DFT results

YMoN3 (Ama2), (100) surface plane, 11.2 Å thin film
functional: HSE
mean distance to the nearest neighbour: 1.908 Å
distance between the film's outermost nuclei: 9.528 Å
shortest distance between two atoms: 1.716 Å

AuAgC4N4 (P2/c), Hg substituting for Ag, 1 in 4
functional: r²SCAN
net spin moment of the cell: 1 μB
largest spin moment on one atom: 0.319 μB

InTeS2 (R-3m), (11-20) surface plane, 3.8 Å thin film
functional: r2SCAN+D3(BJ)-ATM
remark: doubtful: the k-points may have missed a band edge, or a crossing of bands
density of states within about 0.2 eV of the Fermi level: 0.105 states/eV per atom

Ru4FeAl5 (P4/mmm)
functional: MACE-MPA-0 (machine-learned potential)
bulk modulus: 156 GPa

MgScGa (P63/mmc), (10-10) surface plane, 16.4 Å thin film
functional: SCAN+rVV10
density of states within about 0.2 eV of the Fermi level: 0.664 states/eV per atom

AgSO4 (silver(II) sulphate) (I-4), (100) surface plane, 11.7 Å thin film
functional: HSEsol
density of states within about 0.2 eV of the Fermi level: 0.418 states/eV per atom

Sb4As2Se3 (C2/m)
functional: GGA-PBEsol
volume: 26.6 Å³/atom

chalcopyrite silver indium disulfide, cadmium at the indium position (CdIn), site fraction 1/8
functional: r2SCAN+rVV10
substitution energy: 1.15 eV

ZnFePO5 (P-1), neutral oxygen vacancy (VO) (site 4 of 5), relative to the pure elements, supercell of 32 atoms
functional: GAM
remark: doubtful: it includes the strain energy of another functional's geometry
formation energy: 3.72 eV

Ca4Al2N (I41/amd), (110) surface plane, 5.1 Å thin film
functional: r2SCAN+D3(BJ)-ATM
surface energy: 1.08 J/m2

PdAu12In6 (R-3), (0001) surface plane, 8.0 Å thin film
functional: optB88-vdW
remark: doubtful: it includes the strain energy of another functional's geometry
surface energy: 0.64 J/m2

La2FeZnO6 (R-3)
functional: r²SCAN
remark: doubtful: the cell's symmetry or starting geometry may have kept it from a lower structure
density of states within about 0.4 eV of the Fermi level: 0.150 states/eV per atom
spin polarisation near the Fermi level: 96.68 %

MgCo2BiO6 (R3)
functional: PBEsol+DMFT
largest lasting moment of a d shell in the paramagnet: 0.433 μB
largest instantaneous moment of a d shell: 1.369 μB

YbFe2Ge2 (I4/mmm), zinc at the germanium position (ZnGe), site fraction 1/10
functional: GGA-PBEsol
substitution energy: 1.21 eV

Ba3Ru2O7 (I4/mmm)
functional: PBEsol+DMFT
largest lasting moment of a d shell in the paramagnet: 1.239 μB
largest instantaneous moment of a d shell: 1.854 μB

LaCoPdSb2 (P4/nmm)
functional: r²SCAN
lattice constant a: 4.558 Å
lattice constant c: 10.13 Å
density: 8.646 g/cm³
mean distance to the nearest neighbour: 2.722 Å
shortest distance between two atoms: 2.485 Å

VMo3 (Fm-3m), (110) surface plane, 6.5 Å thin film
functional: DFT-LDA
work function: 5.26 eV

AuSnAs (C2), (100) surface plane, 13.3 Å thin film
functional: OFR2
remark: doubtful: it includes the strain energy of another functional's geometry
surface energy: 0.49 J/m2

perovskite strontium hafnium sulfide, (100) surface plane, 14.1 Å thin film
functional: HSE
calculated smallest direct gap: 2.621 eV

Li2PbF6 (lithium hexafluoroplumbate(IV)) (R3), magnesium at the lithium position (MgLi) (site 1 of 2), site fraction 1/8
functional: GGA-PBEsol
substitution energy: -2.00 eV

ordered NbMo0.5W0.5O5 (P-4m2)
functional: DFT-LDA
density of states within about 0.4 eV of the Fermi level: 0.298 states/eV per atom

La3Zn2Al (P4/mmm), (110) surface, 5.2 Å film
functional: PET-OMat-S (machine-learned potential)
surface energy: 0.69 J/m2

ScNi4Cu (F-43m), neutral scandium on the copper site (ScCu), 24-site supercell
functional: r²SCAN
mean outward shift of the defect site's first shell of neighbours: 0.035 Å
largest shift of a host atom: 0.114 Å

HfMoN2 (Pnma), (010) surface plane, 4.5 Å thin film
functional: GGA-PBEsol
calculated band gap: 0.00 eV

NiV2O6 (nickel(II) metavanadate) (C2/c), (001) surface plane, 5.3 Å thin film
functional: GGA-PBEsol
largest spin moment on one atom: 1.453 μB

SrIrNiSb2, (100) film, about 11 Å thick (on the ordered crystal's own axes)
functional: HSE
calculated band gap: 0.00 eV

Au2CuAgS8 (P2)
functional: HSE
median energy of the optical transitions: 3.732 eV
energy of mixing from AuAgS4 and AuCuS4 in the P2/c structure: 13.16 meV/atom

Y2Pd6In (P-3m1)
functional: GGA-PBEsol
density of states within about 0.4 eV of the Fermi level: 0.381 states/eV per atom
shear modulus (Hill average): 21.70 GPa
Young's modulus (Hill average): 61.60 GPa
elastic constant C11: 196.4 GPa
elastic constant C12: 91.08 GPa
elastic constant C13: 104.4 GPa

MgVO3 (Cmcm), manganese at the vanadium position (Mn_V), site fraction 1/8
functional: DD-RSH-CAM
calculated widest gap near the Fermi level: 4.913 eV
calculated gap between filled and empty levels: 4.913 eV
net spin moment of the cell: 10 μB
largest spin moment on one atom: 3.384 μB

ordered HfPdCuIn0.5Ga0.5 (P-4m2), neutral hafnium on the copper site (HfCu), relative to the pure elements, supercell of 32 atoms
functional: r²SCAN
formation energy: 1.14 eV

ordered TiMnRhGa0.5Al0.5 (P-4m2), neutral aluminum on the gallium site (AlGa), 32-site supercell
functional: r²SCAN
remark: doubtful
mean outward shift of the defect site's first shell of neighbours: -0.008 Å
largest shift of a host atom: 0.049 Å

YPdAl5 (P4/mmm), indium at the palladium position (InPd), site fraction 1/4
functional: r²SCAN
substitution energy: 4.09 eV